Within PBEsol, gadolinium hexaboride [Pm-3m] is found to have a cell length a of 4.087 Å. Experiment gives it a = 4.108 Å (cubic, CsCl type).